Calculated properties

| Compound | Space group | Functional | Remark | Surface energy [J/m2] |
|---|---|---|---|---|
| CuAl<sub>3</sub>P<sub>2</sub>Se<sub>2</sub>(001) surface | P-4m2, No. 115 | DFT (r2SCAN) | may be polar | 1.22 |